Simulation summary

| Crystal | Space group | Case | Functional | Remark | Result | measured |
|---|---|---|---|---|---|---|
| Zr2Al | I4/mmm | - | PET-OMAD-S (machine-learned potential) | - | formation energy -0.3 eV/atom | - |
| Sr2Al2Si2PN5 | P1 | - | r2SCAN meta-GGA | - | lattice constant a 5.456 Å; lattice constant b 5.678 Å; lattice constant c 6.018 Å; density 3.881 g/cm³; mean distance to the nearest neighbour 1.939 Å | - |
| PdCu5 | Cmmm | - | r2SCAN meta-GGA | - | density of states within about 0.2 eV of the Fermi level 0.295 states/eV per atom | - |
| Ta2W3V4 | P-3m1 | - | AM05 | - | density of states within about 0.2 eV of the Fermi level 1.090 states/eV per atom | - |
| α-silicon nitride | - | (11-20) in-plane biaxial strain of +1.5% | r2SCAN meta-GGA | - | strain normal to the (11-20) plane -0.935 % | - |
| β-beryllia | - | - | DFT (PBEsol) | - | bulk modulus 204 GPa | BeO (P63mc): bulk modulus = 220.1 GPa (298 K, isothermal) |
| Ba2SrSb2 | P-3m1 | - | PET-OMat-S+D3(BJ) (machine-learned potential) | - | formation energy -1.0 eV/atom | - |
| bismuth(III) sulfide | R-3c | [0001] axis strained uniaxially by -0.8% | r2SCAN meta-GGA | - | energy relative to the unstrained cell 0.154 meV/atom; uniaxial stress, positive in tension -0.239 GPa | - |
| MnHfF6 | R-3 | - | PBEsol+DMFT | - | largest lasting moment of a d shell in the paramagnet 4.914 μB; largest instantaneous moment of a d shell 4.923 μB | - |
| LiAg3I4 | I-42m | +3% biaxial strain in the (001) plane | DFT (PBEsol) | - | lowest optical phonon at the zone centre (negative if imaginary) 28.44 cm⁻¹; mean electronic relative permittivity 4.778; long-wavelength refractive index (mean over directions) 2.186; birefringence (extraordinary less ordinary index) -0.052 | - |
| GeSbSe3 | R-3 | - | HSEsol | - | computed smallest direct gap 0.210 eV | - |
| TaWTiC3 | R3 | - | vdW-DF2 | - | formation energy -0.2 eV/atom | - |
| HfAuAl | P6_3/mmc | - | r2SCAN+rVV10 | doubtful: it includes the strain energy of another functional's geometry | formation energy -0.6 eV/atom | - |
| Mg2HfZrN4 | P2/m | (010) in-plane biaxial strain of +1.2% | HSE06 hybrid DFT | - | computed band gap 2.1 eV | - |
| Cs2KInI4 | P2/m | - | PET-OMat-S+D3(BJ) (machine-learned potential) | - | formation energy -1.5 eV/atom | - |
| AlBAs2 | P-4m2 | +1% biaxial strain in the (001) plane | DFT (PBEsol) | - | computed smallest direct gap 0.574 eV | - |
| Hf2TaC3 | I4/mmm | - | r2SCAN meta-GGA | - | density of states within about 0.2 eV of the Fermi level 0.195 states/eV per atom; Drude plasma energy (mean over directions) 5.711 eV; Drude plasma energy (in the basal plane) 5.615 eV; Drude plasma energy (along c) 5.897 eV; resistivity times mean free path, ρλ (mean over directions) 13.32 10⁻¹⁶ Ω m²; resistivity times mean free path, ρλ (in the basal plane) 13.64 10⁻¹⁶ Ω m² | - |
| LiAgPb2I6 | R3 | - | DFT (PBEsol) | - | lowest optical phonon at the zone centre (negative if imaginary) 30.79 cm⁻¹; mean electronic relative permittivity 6.489; long-wavelength refractive index (mean over directions) 2.547 | - |
| orthorhombic barium disilicide | - | (010) in-plane biaxial strain of +0.8% | r2SCAN meta-GGA | - | lowest optical phonon at the zone centre (negative if imaginary) 53.57 cm⁻¹ | - |
| CuAu-ordered copper gallium selenide | - | - | PET-OMAD-S (machine-learned potential) | - | formation energy -0.4 eV/atom | CuGaSe2 (I-42d): formation enthalpy = -316.6 kJ/mol |
| Ti3Ir2NiAl3 | P-62m | (0001) in-plane biaxial strain of +3% | r2SCAN meta-GGA | - | strain normal to the (0001) plane -2.405 % | - |
| VMoAs2 | P-3m1 | - | SCAN+rVV10 | - | density of states within about 0.2 eV of the Fermi level 0.514 states/eV per atom; mean Fermi velocity 3.627 10⁵ m/s | - |
| InAl2NP2 | Imm2 | at p = 4 GPa | r2SCAN+rVV10 | - | computed band gap 1.4 eV | - |
| Ca2MgBiAs | Cmc2_1 | - | DFT (PBEsol) | - | transverse speed of sound in a polycrystal 2.385 km/s; elastic Debye temperature 261.8 K | - |
| TiAg2Al | Fm-3m | - | DFT (PBEsol) | - | volume 16 Å³/atom | - |
| BaHfIrAl | F-43m | - | vdW-DF3-opt1 | - | volume 20 Å³/atom | - |
| PrAuPb | P6_3mc | - | optPBE-vdW | - | volume 27 Å³/atom | - |
| La3In2Ga | P-3m1 | [11-20] axis strained uniaxially by -1.5% | mBEEF | - | computed band gap 0.0 eV | - |
| La2Pd2PNO2 | P4mm | - | r2SCAN meta-GGA | doubtful: this method may have relaxed the cell to another structure than the given one | formation energy -1.7 eV/atom | - |
| cadmium metastannate | P2_1/m | - | DFT (PBEsol) | doubtful | static dielectric constant 10 | - |
| ScTaAu8 | P4/m | - | WC | - | computed band gap 0.0 eV | - |
| LuCoC | P4_2/mmc | - | MACE-MPA-0 (machine-learned potential) | - | volume 14 Å³/atom | - |